crystal	space group	case	theory	result
B2 PdCu	Pm-3m	under 20 GPa	DFT (PBE)	mean Fermi velocity 3.889 10⁵ m/s; Drude plasma energy (mean over directions) 6.190 eV; resistivity times mean free path, ρλ (mean over directions) 8.335 10⁻¹⁶ Ω m²
D022 vanadium trialuminide	-	+3% [110] uniaxial strain	r2SCAN meta-GGA	mean Fermi velocity 2.198 10⁵ m/s; energy relative to the unstrained cell 11.60 meV/atom; uniaxial stress, positive in tension 8.234 GPa